According to DFT-r2SCAN, Co₃V₂ [#139] has a wavenumber of the lowest-lying optical phonon at the Brillouin zone centre (negative if imaginary) of 107.6 1/cm.